Crystal	Space group	System	Theory	Remark	Result
Cd4SeTe3	Amm2	-	HSE06 hybrid DFT	-	average volume per atom 33.7 A^3/atom
orthorhombic RuNiGaAl	#47	silicon substituting for aluminum (Si_{Al}), 1/8 substitution	optB88-vdW	-	electronic DOS in a window of about ±0.4 eV centered on the Fermi energy 0.368 states/eV per atom
monoclinic KN2O2SF5	#11	phosphorus substituting for oxygen (P_{O}) (2-fold site), 1/8 substitution	LC-ωPBE	-	calculated largest energy gap near the Fermi level 7.922 eV; calculated HOMO-LUMO gap 7.922 eV; net spin magnetization integrated over the cell 1 μB; largest single-site spin moment (m_max) 0.534 μB
Ag3GaAl2	Pmmn	-	DFT (PBEsol)	doubtful	electronic DOS in a window of about ±0.4 eV centered on the Fermi energy 0.229 states/eV per atom